Calculations on a (11-20) slab of Ir2CoAl [No. 156] (6.8-Å-thick slab) with DFT (r2SCAN) yield a magnetization M of 0.52 μB/atom.
Calculations on a (10-10) slab of KIBr2 [No. 166] (9.1-Å-thick slab) with N12 (remark: doubtful: it includes the strain energy of another functional's geometry) yield a surface energy γ of 0.08 J/m2.
Calculations on MgZnSiGeO6 [Cm] with rigid-ion Morse (force field) yield a frequency of the highest optical mode at Γ in the computed cell of 882.2 cm⁻¹.
Calculations on Ti6Al2C [No. 225] with DFT (PBEsol) yield an atomic volume of 15.1 Å^3/atom.
With r2SCAN+SOC, we obtain for silicon incorporated on the antimony sublattice (Si(Sb)) (next to 3 Ag) in Ba2AgAuSb2 [No. 187] (substitution level 1/8) a substitutional energy of 1.74 eV.
With BLYP, we obtain for Ti substituting for Sc in Na3ScF6 [P21/c] (1 in 4) a M_tot per cell of 1 Bohr magnetons and a maximum site-projected spin moment of 0.880 Bohr magnetons.
Calculations on selenium incorporated on the oxygen sublattice (Se(O)) (2-fold site) in copper(II) metasilicate (CuSiO3) [No. 51] (substitution level 1/18) with rVV10 (remark: not the ground state) yield a M_tot per cell of 6 Bohr magnetons and a maximum site-projected spin moment of 0.663 Bohr magnetons.
Calculations on titanium incorporated on the gallium sublattice (Ti(Ga)) (site 3 of 6) in Ga6AlP3As4 [No. 8] (substitution level 1/18) with DFT (LDA) (remark: doubtful: it includes the strain energy of another functional's geometry) yield a substitutional energy of 0.77 eV.